Simulation summary

According to r2SCAN+rVV10, the (110) surface plane of Sr3SnTe4 (space group Pm-3m, No. 221) has a surface energy per unit area of 0.55 J/m^2.
According to r²SCAN, the (110) surface of orthorhombic ZnGeN2 (space group Pna21) has a surface energy per unit area of 1.80 J/m^2.